When the Ru interstitial (Ruᵢ) in monoclinic zirconium dioxide [P2₁/c, monoclinic] is calculated with DFT (r2SCAN), the Q_Bader(Ru), q = +4 is 1.71 e, the Q_Bader(Ru), q = +3 is 1.39 e, the Q_Bader(Ru), q = +2 is 1.05 e, the Q_Bader(Ru), q = +1 is 0.67 e, the Q_Bader(Ru), q = 0 is 0.32 e and the Q_Bader(Ru), q = -2 is -0.26 e.
We ran transition-state theory on rev-vdW-DF2//r2SCAN+rVV10 on the reaction O-H* + HfCpCl3 → O-Hf(C5H5)Cl2* + HCl (HfCpCl3 = trichloro(cyclopentadienyl)hafnium) on methylated amorphous SiO2 (a model of SiOCH), with 2.8 Si-CH3 and 1.4 OH per nm² (1.45 nm² cell, gas at 10 Pa) (remark: not checked against measurements; one patch of a glass that a learned potential made; the slab may have a lower form) and found that its Arrhenius activation energy for desorption of the gaseous product at 250 °C is 0.21 eV and its log10 of the first-order rate constant for desorption of the gaseous product in s⁻¹ at 250 °C is 12.8.
When MoCl5 adsorbed on bare α-MoO3(010) (coverage 0.77 per nm², intact) is calculated with r2SCAN+rVV10 (remark: the gap nearly closes, so it's sensitive to the cell and method), the length of the shortest adsorbate-to-surface Mo-O bond is 2.12 Å and the largest Δd(Mo-Cl) on adsorption is 0.065 Å.
When the gas-phase reaction SiCl(CH3)3 + Si(OH)3(Si(OH)3) → Si(CH3)3(Si(OH)3) + SiCl(OH)3 (second reactant: a molecular model of an oxygen vacancy, which is an Si-Si bond; surface modeled: silica) is calculated with ωB97X-D3(BJ), the Si-Si distance (new bond in the first product) is 2.32 Å, the Si-Si Mayer bond order (new bond in the first product) is 0.89, the net atomic charge on the first product's reaction-site Si from Hirshfeld population analysis is 0.29 e, the Si-Cl distance (new bond, second product) is 2.06 Å, the BO_Mayer(Si–Cl) of the new bond in product 2 is 1.13 and the Hirshfeld charge on Si in the second product is 0.52 e.
We ran r2SCAN with semicore states on an O atom (bonded to 2 Ga and 1 Zn at 1.84 to 1.96 Å) in amorphous Ga-Zn oxide (Ga:Zn = 5:1) (defect-free, quenched sample 2) (remark: such values missed their lab check; a learned potential made the glass) and found that its ¹⁷O C_Q is 5.01 MHz.
When Ni(acac)2 adsorbed on bare Cu(111) (undissociated, 0.67 molecules/nm²) is calculated with rev-vdW-DF2 (remark: the same calculation in r2SCAN+rVV10 missed its lab check), the adsorption energy (negative if bound) is -1.40 eV.
We ran r2SCAN + a Boltzmann size-effect model on CrB-type tantalum monoboride (single-crystalline, (011) top surface, I ∥ [100], specularity parameter p = 0 at all surfaces) (remark: not checked against measurements; its bulk resistivity comes from a calculation that missed its lab check) and found that its resistivity at 295 K for a film thickness of 5 nm is 34.3 micro-ohm cm, its resistivity at 295 K for a film thickness of 10 nm is 23.7 micro-ohm cm and its resistivity at 295 K for a film thickness of 20 nm is 17.7 micro-ohm cm.
When a Zn atom (bonded to 4 O; 3.94 Å from the defect) at interstitial H (charge -1; as a hydroxyl; nearest metals Zn at 2.5 Å, Ga at 2.7 Å, In at 2.9 Å, Ga at 3.3 Å and Ga at 3.6 Å) in a-InGaZnO₄ (low density, 5.24 g/cc) is calculated with HSE06 on r2SCAN geometries (remark: such values missed their lab check; a learned potential made the glass; metals trap two of the electrons, and in HSE06 such forms are almost never as stable as charge +1; includes a lasting rearrangement of the glass), the ⁶⁷Zn NQCC (C_Q) is 45.5 MHz.
When the etch step Cl2(g) → 2 Cl (each on 1 Ti) (Cl2 breaking its Cl-Cl bond) on bare C54-TiSi2(001) (cell area 1.57 nm²) is calculated with r2SCAN+rVV10 (remark: not checked against measurements; no saddle was found; the surface is metastable, as it has a lower form), the reaction barrier with respect to the path's starting point is 0.00 eV.
When a single gas-phase pair of neutral Ti and Cs atoms (most stable electronic state found) is calculated with scalar-relativistic r2SCAN, the energy spacing of the two most stable electronic configurations identified at an interatomic distance of 2.6 Å is 0.15 eV and the energy spacing of the two most stable electronic configurations identified at an interatomic distance of 2.8 Å is 0.26 eV.
We ran HSE06 on r2SCAN+rVV10 geometries on a stack of MoS2, WS2 and WS2 (bottom to top) in AbA BaB CbC stacking (stacking order: bottom → top, anions: uppercase, in-plane lattices: strained to match) (remark: not checked against measurements) and found that its zone-center VBM energy with the top-side vacuum level set to zero is -5.602 eV, its wavefunction weight on layer 1 from the bottom at the valence band edge Ev is 13 %, its wavefunction weight on layer 2 from the bottom at the valence band edge Ev is 62 %, its wavefunction weight on layer 3 from the bottom at the valence band edge Ev is 25 %, its E_CBM(K) − E_vac (top side) is -4.151 eV and its proportion of the conduction-band-edge state localised in layer 1 from the bottom is 100 %.
We ran RPBE//rev-vdW-DF2 on the surface reaction C₆H₆(ads) → cyclo[CCHCHCHCHCH](ads) + H(ads) on Ir(211) and found that its Ea from the adsorbed reactant is 1.57 eV and its apparent activation energy relative to the gas-phase reactant is 0.45 eV.
We ran harmonic transition-state theory on RPBE//rev-vdW-DF2 on the reaction CH3CHC* → CH2CHC* + H* on Al/Sc-terminated Al3Sc(111) and found that its log10 kf(200 °C) in s⁻¹ is 3.4, its log10 kf(300 °C) in s⁻¹ is 4.9, its log10 kf(400 °C) in s⁻¹ is 6.0 and its base-10 logarithm of the per-site reverse rate constant in s⁻¹ at 300 °C and unit coverages is 9.3.
When a Ga atom (bonded to 4 O; 3.74 Å from the defect) (the lower in coupling of 2 such) at an O vacancy holding one H (charge +1; as H on metal; the missing O was bonded to 1 In and 2 Zn; nearest metals Zn at 1.8 Å, Zn at 1.9 Å, In at 2.8 Å, Zn at 2.8 Å and Zn at 3.3 Å) in amorphous In-Ga-Zn oxide (In:Ga:Zn = 1:1:2) is calculated with LAK on r2SCAN geometries (remark: such values missed their lab check; a learned potential made the glass), the NQCC C_Q for Ga-71 is -13.7 MHz.
We ran r2SCAN + spin-orbit coupling on Sn₄Hf₅ [P6₃/mcm, hexagonal] (DFT-r2SCAN optimised crystal structure) and found that its ballistic-limit conductance per cross-sectional area, current crossing the (0001) plane is 0.394 ×10¹⁵ S/m², its ballistic-limit conductance per cross-sectional area, current crossing the (101̄0) plane is 0.250 ×10¹⁵ S/m², its ballistic-limit conductance per cross-sectional area, current crossing the (112̄0) plane is 0.254 ×10¹⁵ S/m² and its ballistic-limit conductance per cross-sectional area, current crossing the (101̄1) plane is 0.353 ×10¹⁵ S/m².
We ran transition-state theory on r2SCAN+rVV10 on one HF molecule in glassy Si₄O₅N₂ (remark: not checked against measurements; a learned potential made the glass; may hold only below about 10^3 Pa; for the intact gas, which may also react with the glass; uncertain by an order of magnitude or more; a real film may be far more permeable; in some cells the gas reacts beyond the saddle, or one of the path's saddles is unconfirmed, so the barrier may be too low, or the top is approximate, as no saddle converged) and found that its log₁₀[P/(mol m⁻¹ s⁻¹ Pa⁻¹)] for the dilute gas at 25 °C, 5-cell median is -23.5.
When an O atom (bonded to 3 In at 2.09 to 2.12 Å) in a-InZnO (In:Zn = 1:1) (quenched sample no. 2, free of defects) is calculated with r2SCAN with semicore states (remark: such values missed their lab check; a learned potential made the glass), the ¹⁷O C_Q is 4.31 MHz.
When the gas-phase reaction CH3N(CH3)CH2CHCH2 → HN(CH3)2 + CH2CCH2 is calculated with ωB97M-V//PBE0-D3(BJ) (remark: not checked against measurements), the enthalpy change for the reaction at 298 K is 114.5 kJ mol⁻¹.
We ran HSE06 on r2SCAN geometries on an extra Cu atom in amorphous TeO2 (charge 0, mean over cells' lowest sites) (remark: not checked against measurements; a learned potential made the glass) and found that its solution energy with a gas-phase Cu atom as reference is -2.11 eV.
When the gas-phase dissociative electron attachment e⁻ + HfCpF2 → HfF2 + Cp⁻ is calculated with r2SCAN-D4//ωB97X-D3(BJ) (remark: not checked against measurements; the spin-orbit correction may lower a closed shell slightly too much), the minimum energy thermochemically required for the reaction at 0 K is 2.74 eV.
We ran HSE06 on r2SCAN+rVV10 geometries on silicon substituted on the hafnium site at the 180° domain wall on (010) in ferroelectric Pca2_1 HfO₂ (with the tetragonal pattern kept and the polar layers in register, at -1% biaxial strain across the polar axis, charge 0, defect at (0, 0, 0) of the non-polar parent's cell, one defect per 53 Å² of wall) (remark: not checked against measurements) and found that its absolute energy difference between the two domains is 0.000 eV.
When cerium-doped Hf₀.₂₅Zr₀.₇₅O₂ in the polar Pca2_1 phase, Ce on 3.12% of cation sites (fully relaxed, one Zr₂₄Hf₇CeO₆₄ SQS, uniform shift-across (SA) switching path through Pbcm, O passing through the cation planes) is calculated with DFT (r2SCAN) (remark: the same calculation in r2SCAN+rVV10 missed its lab check; real films switch at far lower fields), the intrinsic Ec from the steepest slope of the path (forward) is 15.0 MV/cm and the homogeneous-switching coercive field from the path's steepest slope, backward is 15.0 MV/cm.
When gaseous AsF2Br⁻ (doublet, anion of: bromodifluoroarsine) is calculated with ωB97X-D3(BJ), the shortest distance from the central arsenic atom to a ligand fluorine atom is 1.756 Å, the center-to-ligand d_max(As–F) is 1.843 Å, the As–Br separation is 2.770 Å, the narrowest Br–As–F angle is 88 °, the widest Br–As–F angle is 177 ° and the F–As–F angle is 89 °.
We ran B2GP-PLYP-D3(BJ)//ωB97X-D3(BJ) on the gas-phase dissociative ionization e⁻ + MoOCl(OEt) → MoCl(OEt) + O⁺ + 2 e⁻ (remark: not checked against measurements) and found that its minimum energy thermochemically required for the reaction at 0 K is 20.60 eV.